Simulation summary

| compound | symmetry | theory | per-atom electron population of the occupied Cs(5p) states | centre of gravity of the occupied Cs 5p states with respect to the Fermi energy [eV] | per-atom electron population of the occupied Cu(3d) states | centre of gravity of the occupied Cu 3d states with respect to the Fermi energy [eV] | per-atom electron population of the occupied Cl(3p) states | centre of gravity of the occupied Cl 3p states with respect to the Fermi energy [eV] |
|---|---|---|---|---|---|---|---|---|
| CsCu4Cl7 (cesium copper chloride) | #31 | r²SCAN+U+rVV10 | 6.0 | -7.14 | 9.6 | -2.69 | 5.6 | -3.14 |